First-principles data

Q: What does r2SCAN+U give for monoclinic Ag2MnF5 [C2/c, no. 15]?
A: The electron density-of-states effective mass is 14 m_0, the Nc at 300 K is 1.3e+21 cm^-3, the energy offset of the next same-spin conduction band is 0.85 eV, the mh is 9.7 m_0, the m*_DOS,h is 11 m_0 and the effective density of states at the valence band edge at 300 K is 8.9e+20 cm^-3.

Task: estimate the DFT (r2SCAN) result for rhombohedral Y6NpO12 [R-3, no. 148].
Answer: electron density-of-states effective mass 24 m_0, Nc at 300 K 2.9e+21 cm^-3, energy offset of the next same-spin conduction band 0.00 eV, absolute energy difference between the majority- and minority-spin conduction band edges 0.09 eV, m*_DOS,h 18 m_0 and effective density of states at the valence band edge at 300 K 1.9e+21 cm^-3

Q: What does r2SCAN+rVV10 give for monoclinic C2H12Br4HgN6 [C2/c, no. 15]?
A: The electron density-of-states effective mass is 0.95 m_0, the Nc at 300 K is 2.3e+19 cm^-3, the CB1–CB2 separation is 0.20 eV, the mh is 5.0 m_0, the m*_DOS,h is 4.1 m_0 and the effective density of states at the valence band edge at 300 K is 2.1e+20 cm^-3.

Q: What does r2SCAN+U+rVV10 give for orthorhombic K5MnCl8 [Cmmm, no. 65]?
A: The electron density-of-states effective mass is 9.5 m_0, the Nc at 300 K is 7.3e+20 cm^-3, the energy offset of the next same-spin conduction band is 4.12 eV, the absolute energy difference between the majority- and minority-spin conduction band edges is 2.65 eV, the mh is 48 m_0 and the m*_DOS,h is 9.7 m_0.